First-principles data

- free-standing (-111) slab of monoclinic (P21/c) HfO2 with 6 cation layers, bare, doped with 1 Zr for Hf per 44 Å² cell, dopants in the outermost cation layer: PBEsol on r²SCAN+rVV10 geometries (remark: not checked against measurements) solution energy (taking up monoclinic ZrO2 and giving off monoclinic HfO2) -0.117 eV per Zr, change in the vacuum level difference across the slab relative to the undoped slab (surface closer to the dopants minus surface farther away) -0.05 eV